Relaxed structures from a DFT study of these cases, among others:
- the reaction HBr(g) → HBr(surface, split or whole) on initially bare α-quartz SiO2(0001), closed by siloxane bridges, after adsorbing 0.7 HBr per nm²
- the reaction HBr(g) → HBr(surface, split or whole) on initially bare α-quartz SiO2(0001), closed by siloxane bridges, after adsorbing 1.4 HBr per nm²
- the removal of one surface atom as H2O(g) on initially bare α-quartz SiO2(0001), closed by siloxane bridges, after adsorbing 1.4 HBr per nm²
- the reaction HBr(g) → HBr(surface, split or whole) on initially bare α-quartz SiO2(0001), closed by siloxane bridges, after adsorbing 2.8 HBr per nm²
- the removal of one surface atom as H2O(g) on initially bare α-quartz SiO2(0001), closed by siloxane bridges, after adsorbing 2.8 HBr per nm²
- the reaction HBr(g) → HBr(surface, split or whole) on initially bare α-quartz SiO2(0001), closed by siloxane bridges, after adsorbing 3.5 HBr per nm²
- the removal of one surface atom as H2O(g) on initially bare α-quartz SiO2(0001), closed by siloxane bridges, after adsorbing 3.5 HBr per nm²
- the reaction HBr(g) → HBr(surface, split or whole) on initially bare α-quartz SiO2(0001), closed by siloxane bridges, after adsorbing 4.9 HBr per nm²

They can include metastable forms and reference structures, such as a clean host or a free molecule. Learned potentials proposed many of the starting structures, and made any amorphous part.

The surface at one coverage (Br10H24O77Si35), relaxed in r2SCAN+rVV10 with the first 56 atoms held:
146
Lattice="12.8783 0 0 -6.4392 11.153 0 0 0 27" pbc="T T F"
O 4.898 0.035 2
H 0.004 0.703 2.009
O 0.299 1.628 2
H 8.283 2.296 2.009
O 8.578 3.221 2
H 3.683 3.89 2.009
O 3.978 4.815 2
H -0.916 5.483 2.009
O -0.621 6.408 2
H 7.363 7.076 2.009
O 7.658 8.001 2
H 2.764 8.669 2.009
O 3.058 9.595 2
H -1.836 10.263 2.009
H 6.634 0.006 2.192
H 2.035 1.599 2.192
H 10.314 3.192 2.192
H 5.714 4.786 2.192
H 1.115 6.379 2.192
H -3.484 7.972 2.192
H 4.794 9.565 2.192
O 7.541 0.274 2.441
O 2.942 1.867 2.441
O -1.658 3.46 2.441
O 6.621 5.053 2.441
O 2.022 6.647 2.441
O -2.578 8.24 2.441
O 5.701 9.833 2.441
Si 4.106 0.968 3.098
Si -0.493 2.562 3.098
Si 7.786 4.155 3.098
Si 3.187 5.748 3.098
Si -1.413 7.341 3.098
Si 6.866 8.935 3.098
Si 2.267 10.528 3.098
O 9.677 0.513 3.697
O 5.077 2.107 3.697
O 0.478 3.7 3.697
O 8.757 5.293 3.697
O 4.157 6.887 3.697
O -0.442 8.48 3.697
O -5.042 10.073 3.697
O -0.869 1.538 4.291
O 7.41 3.131 4.291
O 2.81 4.724 4.291
O -1.789 6.317 4.291
O 6.49 7.911 4.291
O 1.891 9.504 4.291
O -2.709 11.097 4.291
Si 10.744 0.739 4.89
Si 6.144 2.333 4.89
Si 1.545 3.926 4.89
Si -3.054 5.519 4.89
Si 5.225 7.113 4.89
Si 0.625 8.706 4.89
Si -3.974 10.299 4.89
O 6.643 0.914 5.473
O 2.015 2.501 5.472
O 10.304 4.105 5.494
O 5.711 5.698 5.494
O 1.123 7.286 5.466
O -3.501 8.877 5.479
O 4.798 10.481 5.492
O 10.062 1.579 6.1
O 5.472 3.163 6.098
O 0.859 4.761 6.095
O 9.122 6.348 6.086
O 4.543 7.95 6.091
O -0.048 9.538 6.099
O -4.67 11.129 6.093
Si 1.745 1.475 6.689
Si 10.018 3.076 6.707
Si 5.424 4.658 6.7
Si 0.837 6.265 6.686
Si -3.789 7.842 6.685
Si 4.504 9.442 6.693
Si -0.076 11.039 6.688
O 4.917 0.133 7.347
O 3.96 4.873 7.336
O -0.604 6.541 7.346
O 3.054 9.679 7.348
O 0.311 1.728 7.388
O 8.584 3.324 7.401
O 7.64 8.084 7.356
O 7.504 0.106 7.813
O 2.895 1.697 7.792
O -1.719 3.291 7.834
O 1.979 6.476 7.805
O -2.661 8.058 7.81
O 6.536 4.879 7.852
O 5.615 9.656 7.851
Si 4.171 1.012 8.48
Si -0.429 2.622 8.512
Si 7.82 4.193 8.542
Si 3.247 5.761 8.486
Si -1.376 7.38 8.496
Si 6.909 8.953 8.5
Si 2.299 10.509 8.509
O 4.296 6.869 9.022
O 9.794 0.419 9.149
O 5.159 2.146 9.066
O 0.565 3.737 9.119
O 8.802 5.345 9.117
O -0.43 8.55 9.093
O -4.983 10.103 9.081
O 3.756 0.039 9.706
O 2.847 4.822 9.737
O -1.758 6.362 9.689
O 1.895 9.51 9.705
O -0.855 1.662 9.759
O 7.4 3.236 9.772
O 6.482 8.032 9.764
Si 0.712 8.557 10.239
Si -3.812 10.172 10.203
Si 10.83 0.768 10.305
Si 6.269 2.199 10.252
Si 1.714 3.813 10.256
Si -2.931 5.424 10.261
Si 5.316 7.027 10.264
O 6.999 0.778 10.482
O 2.297 2.334 10.511
O 1.31 7.09 10.485
O -3.103 8.77 10.504
O 10.543 3.955 10.582
O 5.301 10.513 10.721
O 5.874 5.65 10.831
H 2.989 2.249 11.185
H -3.408 8.199 11.227
H 4.85 9.722 11.2
H 6.199 10.665 11.154
H 6.752 0.256 11.257
H 1.092 6.596 11.287
H 10.49 3.663 11.499
H 5.99 5.581 11.821
Br 4.179 8.03 11.925
Br 5.268 2.714 12.146
Br -4.782 10.79 12.12
Br 9.906 1.305 12.19
Br 0.871 4.479 12.201
Br 9.126 6.186 12.162
Br -0.08 9.279 12.179
Br 6.035 5.766 14.002
H 7.464 4.367 14.396
H 6.12 7.831 14.526
Br 8.498 3.308 14.679
Br 6.071 9.278 14.87

The surface at one coverage (Br10H24O77Si35), relaxed in r2SCAN+rVV10 with the first 56 atoms held:
146
Lattice="12.8783 0 0 -6.4392 11.153 0 0 0 27" pbc="T T F"
O 4.898 0.035 2
H 0.004 0.703 2.009
O 0.299 1.628 2
H 8.283 2.296 2.009
O 8.578 3.221 2
H 3.683 3.89 2.009
O 3.978 4.815 2
H -0.916 5.483 2.009
O -0.621 6.408 2
H 7.363 7.076 2.009
O 7.658 8.001 2
H 2.764 8.669 2.009
O 3.058 9.595 2
H -1.836 10.263 2.009
H 6.634 0.006 2.192
H 2.035 1.599 2.192
H 10.314 3.192 2.192
H 5.714 4.786 2.192
H 1.115 6.379 2.192
H -3.484 7.972 2.192
H 4.794 9.565 2.192
O 7.541 0.274 2.441
O 2.942 1.867 2.441
O -1.658 3.46 2.441
O 6.621 5.053 2.441
O 2.022 6.647 2.441
O -2.578 8.24 2.441
O 5.701 9.833 2.441
Si 4.106 0.968 3.098
Si -0.493 2.562 3.098
Si 7.786 4.155 3.098
Si 3.187 5.748 3.098
Si -1.413 7.341 3.098
Si 6.866 8.935 3.098
Si 2.267 10.528 3.098
O 9.677 0.513 3.697
O 5.077 2.107 3.697
O 0.478 3.7 3.697
O 8.757 5.293 3.697
O 4.157 6.887 3.697
O -0.442 8.48 3.697
O -5.042 10.073 3.697
O -0.869 1.538 4.291
O 7.41 3.131 4.291
O 2.81 4.724 4.291
O -1.789 6.317 4.291
O 6.49 7.911 4.291
O 1.891 9.504 4.291
O -2.709 11.097 4.291
Si 10.744 0.739 4.89
Si 6.144 2.333 4.89
Si 1.545 3.926 4.89
Si -3.054 5.519 4.89
Si 5.225 7.113 4.89
Si 0.625 8.706 4.89
Si -3.974 10.299 4.89
O 6.639 0.918 5.483
O 2.033 2.509 5.48
O 10.312 4.103 5.484
O 5.716 5.697 5.483
O 1.116 7.289 5.479
O -3.485 8.882 5.478
O 4.792 10.476 5.483
O 10.056 1.574 6.093
O 5.457 3.166 6.092
O 0.856 4.758 6.092
O 9.132 6.354 6.091
O 4.536 7.946 6.093
O -0.06 9.54 6.093
O -4.663 11.133 6.093
Si 1.745 1.478 6.691
Si 10.021 3.071 6.693
Si 5.424 4.663 6.69
Si 0.823 6.257 6.688
Si -3.779 7.852 6.688
Si 4.498 9.443 6.691
Si -0.097 11.037 6.69
O 4.893 0.141 7.34
O 3.977 4.919 7.348
O -0.623 6.514 7.345
O 3.049 9.697 7.348
O 0.302 1.738 7.357
O 8.578 3.326 7.36
O 7.656 8.118 7.35
O 7.461 0.091 7.836
O 2.874 1.689 7.823
O -1.729 3.28 7.828
O 6.549 4.87 7.828
O 1.951 6.464 7.823
O -2.649 8.06 7.82
O 5.62 9.656 7.831
Si 4.147 0.984 8.502
Si -0.451 2.587 8.51
Si 7.824 4.173 8.515
Si 3.226 5.765 8.504
Si -1.373 7.363 8.501
Si 6.904 8.964 8.507
Si 2.298 10.539 8.508
O 9.729 0.519 9.111
O 5.137 2.115 9.107
O 0.526 3.724 9.12
O 8.807 5.31 9.119
O 4.213 6.9 9.106
O -0.387 8.499 9.099
O -4.998 10.105 9.113
O -0.847 1.58 9.718
O 7.429 3.167 9.721
O 2.839 4.756 9.71
O -1.764 6.356 9.706
O 6.509 7.96 9.713
O 1.912 9.539 9.72
O -2.682 11.127 9.704
Si 10.889 0.583 10.228
Si 6.278 2.181 10.247
Si 1.692 3.768 10.238
Si -2.908 5.37 10.239
Si 5.37 6.961 10.232
Si 0.761 8.544 10.236
Si -3.831 10.143 10.232
O 2.353 2.333 10.522
O -2.239 3.938 10.536
O 6.063 5.548 10.542
O 1.43 7.11 10.517
O -3.179 8.702 10.512
O 6.936 0.754 10.576
O 5.147 10.337 10.579
H 4.763 9.732 11.231
H 2.086 1.81 11.289
H 10.384 3.448 11.326
H 5.742 4.992 11.266
H 1.179 6.605 11.301
H -3.437 8.193 11.291
H 6.717 0.29 11.395
Br 9.95 1.277 12.15
Br 5.377 2.906 12.158
Br 0.846 4.449 12.189
Br 9.123 6.051 12.187
Br 4.472 7.65 12.158
Br -0.116 9.206 12.17
Br -4.663 10.825 12.185
H 11.318 0.198 13.872
Br 7.225 0.79 14.781
H 1.332 10.641 15.044
Br 5.54 10.715 14.979
Br 2.446 8.45 15.329
H 3.655 9.229 15.255

The surface at one coverage (Br10H24O77Si35), relaxed in r2SCAN+rVV10 with the first 56 atoms held:
146
Lattice="12.8783 0 0 -6.4392 11.153 0 0 0 27" pbc="T T F"
O 4.898 0.035 2
H 0.004 0.703 2.009
O 0.299 1.628 2
H 8.283 2.296 2.009
O 8.578 3.221 2
H 3.683 3.89 2.009
O 3.978 4.815 2
H -0.916 5.483 2.009
O -0.621 6.408 2
H 7.363 7.076 2.009
O 7.658 8.001 2
H 2.764 8.669 2.009
O 3.058 9.595 2
H -1.836 10.263 2.009
H 6.634 0.006 2.192
H 2.035 1.599 2.192
H 10.314 3.192 2.192
H 5.714 4.786 2.192
H 1.115 6.379 2.192
H -3.484 7.972 2.192
H 4.794 9.565 2.192
O 7.541 0.274 2.441
O 2.942 1.867 2.441
O -1.658 3.46 2.441
O 6.621 5.053 2.441
O 2.022 6.647 2.441
O -2.578 8.24 2.441
O 5.701 9.833 2.441
Si 4.106 0.968 3.098
Si -0.493 2.562 3.098
Si 7.786 4.155 3.098
Si 3.187 5.748 3.098
Si -1.413 7.341 3.098
Si 6.866 8.935 3.098
Si 2.267 10.528 3.098
O 9.677 0.513 3.697
O 5.077 2.107 3.697
O 0.478 3.7 3.697
O 8.757 5.293 3.697
O 4.157 6.887 3.697
O -0.442 8.48 3.697
O -5.042 10.073 3.697
O -0.869 1.538 4.291
O 7.41 3.131 4.291
O 2.81 4.724 4.291
O -1.789 6.317 4.291
O 6.49 7.911 4.291
O 1.891 9.504 4.291
O -2.709 11.097 4.291
Si 10.744 0.739 4.89
Si 6.144 2.333 4.89
Si 1.545 3.926 4.89
Si -3.054 5.519 4.89
Si 5.225 7.113 4.89
Si 0.625 8.706 4.89
Si -3.974 10.299 4.89
O 6.635 0.916 5.481
O 2.035 2.508 5.479
O 10.316 4.103 5.479
O 5.714 5.696 5.482
O 1.119 7.29 5.484
O -3.485 8.882 5.48
O 4.791 10.475 5.483
O 10.055 1.574 6.092
O 5.458 3.165 6.094
O 0.86 4.759 6.094
O 9.135 6.352 6.093
O 4.536 7.946 6.094
O -0.064 9.539 6.092
O -4.663 11.132 6.093
Si 1.744 1.478 6.69
Si 10.023 3.072 6.689
Si 5.42 4.663 6.69
Si 0.822 6.257 6.691
Si -3.774 7.851 6.69
Si 4.5 9.443 6.693
Si -0.097 11.036 6.69
O 4.897 0.142 7.349
O 8.577 3.338 7.348
O 3.971 4.918 7.345
O -0.627 6.511 7.342
O 0.299 1.739 7.351
O 7.661 8.111 7.355
O 3.058 9.699 7.361
O 7.468 0.091 7.827
O 2.871 1.686 7.824
O -1.729 3.281 7.825
O 6.543 4.877 7.83
O 1.942 6.463 7.836
O -2.645 8.061 7.823
O 5.63 9.653 7.827
Si 4.146 0.988 8.507
Si -0.452 2.585 8.508
Si 7.825 4.182 8.506
Si 3.22 5.758 8.506
Si -1.372 7.356 8.504
Si 6.908 8.962 8.507
Si 2.303 10.548 8.515
O 9.722 0.535 9.118
O 5.13 2.124 9.11
O 0.528 3.722 9.116
O 8.803 5.321 9.116
O 4.213 6.892 9.106
O -0.381 8.487 9.105
O -4.993 10.101 9.116
O -0.844 1.574 9.711
O 7.433 3.174 9.71
O 2.836 4.757 9.717
O -1.762 6.349 9.708
O 6.515 7.955 9.716
O 1.911 9.543 9.723
O -2.68 11.13 9.712
Si 10.884 0.592 10.239
Si 6.29 2.18 10.234
Si 1.687 3.766 10.243
Si -2.91 5.363 10.236
Si 5.375 6.953 10.222
Si 0.759 8.556 10.247
Si -3.828 10.14 10.235
O 6.973 0.759 10.534
O 2.358 2.333 10.525
O -2.248 3.929 10.524
O -3.173 8.702 10.516
O 5.12 10.317 10.542
O 6.066 5.549 10.567
O 1.43 7.136 10.581
H 6.665 0.215 11.271
H 2.075 1.808 11.285
H 10.351 3.405 11.287
H 5.715 4.974 11.261
H -3.426 8.188 11.294
H 4.783 9.778 11.269
H 1.177 6.643 11.373
Br 4.438 7.646 12.144
Br 10.025 1.276 12.183
Br 5.423 2.876 12.169
Br 0.842 4.441 12.19
Br 9.128 6.051 12.186
Br -0.161 9.276 12.152
Br -4.676 10.816 12.186
H 6.335 7.885 13.737
Br 1.742 7.346 14.764
Br 7.098 7.82 14.951
H 2.746 6.381 15.11
H 5.606 5.911 15.335
Br 4.67 4.822 15.425
